First-principles data

Crystal  Symmetry  System  Method  Remark  Result
SrPd2In  P63/mmc, No. 194  (10-10) surface plane, film thickness 7.9 Å  optB88-vdW  doubtful  density of electronic states g(E) within roughly 0.2 eV on either side of the Fermi level 0.513 states/eV per atom
Al2Ga4AsP5  P1, No. 1  -  B1WC  -  threshold energy for strong absorption (10 per micrometer) 3.467 eV; reflectivity R(λ = 589 nm) 26.71 %; optical constant n at 589 nm 3.139; extinction coefficient κ (λ = 589 nm) 0.000; optical constant n at 193 nm 2.073; extinction coefficient κ (λ = 193 nm) 3.115
NiMoO4  Cmcm, No. 63  (110) surface plane, film thickness 14.1 Å  HISS  -  largest on-site spin moment 1.782 μB
Ag7In3  C2/m, No. 12  (110) surface plane, film thickness 8.1 Å  WC  doubtful  density of electronic states g(E) within roughly 0.2 eV on either side of the Fermi level 0.298 states/eV per atom